r2SCAN meta-GGA run on K2InPu3O12 (C2, monoclinic) finished: effective density of valence states at 300 K = 5.5e+20 per cm³, distance to the next valence band of its spin = 0.02 eV, distance to the valence top of the other spin = 0.74 eV
r2SCAN+rVV10 run on Rb3Np3ZrSe8 (R-3m, rhombohedral) finished: effective density of valence states at 300 K = 6.8e+19 per cm³, distance to the next valence band of its spin = 0.00 eV, distance to the valence top of the other spin = 1.53 eV
r2SCAN meta-GGA run on Li2ScPuSe4 (P2/m) finished: effective density of valence states at 300 K = 2.9e+19 per cm³, distance to the next valence band of its spin = 0.33 eV, distance to the valence top of the other spin = 1.19 eV
r2SCAN+U run on Cu2NbV3(PO4)6 (P1, triclinic) finished: effective density of valence states at 300 K = 1.1e+21 per cm³, distance to the next valence band of its spin = 0.22 eV, distance to the valence top of the other spin = 1.08 eV
r2SCAN+U run on TlNiInF6 (P312) finished: effective density of valence states at 300 K = 5.6e+19 per cm³, distance to the next valence band of its spin = 0.88 eV, distance to the valence top of the other spin = 0.17 eV
r2SCAN meta-GGA run on Li4TiIrO6 (C2, monoclinic) finished: effective density of valence states at 300 K = 1.3e+20 per cm³, distance to the next valence band of its spin = 0.26 eV, distance to the valence top of the other spin = 0.18 eV
r2SCAN meta-GGA run on Na4U3NpN8 (R-3m, rhombohedral) finished: effective density of valence states at 300 K = 3.9e+20 per cm³, distance to the next valence band of its spin = 0.20 eV, distance to the valence top of the other spin = 1.33 eV
r2SCAN+U run on Cu2MgMn4(PO4)6 (P1) finished: effective density of valence states at 300 K = 2.3e+20 per cm³, distance to the next valence band of its spin = 0.04 eV, distance to the valence top of the other spin = 0.35 eV